Simulation summary

HSE06 gives KBa2AlO4 in Pnma, #62 a calculated E_g of 5.26 eV.
r2SCAN gives RuIr in R-3m, #166 a calculated E_g of 0.00 eV.
r2SCAN gives NiCu2Al3 in R-3m, #166 a magnetic moment of 0.00 μ_B/atom.
PBEsol gives BaZr2RuGe in P4/nmm, #129 a ρ_calc of 6.58 g cm⁻³, a decomposition energy ΔE_d (compound minus competing phases) of 157 meV atom⁻¹ and a DOS at the Fermi level of 0.93 per eV per atom.
r2SCAN gives a (1 1 -1)-oriented surface of PbY8In7O24 in P-1, #2 a surface energy σ of 1.22 J/m^2.
r2SCAN gives a (0 1 0)-oriented surface of Zr2Ni3Si5 in Ibam, #72 (no spin) a surface energy σ of 1.55 J/m^2.
HSE06 gives Li3GaO3 in R-3, #148 a calculated E_g of 5.81 eV.
r2SCAN predicts that H at an interstitial site (H_{i}) in Hf5Au10Zn3In2 in I4/mmm, #139 has a H binding energy (one added atom) of -0.66 eV, a volume occupied by a single inserted H atom of 4.0 Å³ and a change in the cell's net magnetic moment due to a single hydrogen interstitial of 0.00 Bohr magnetons.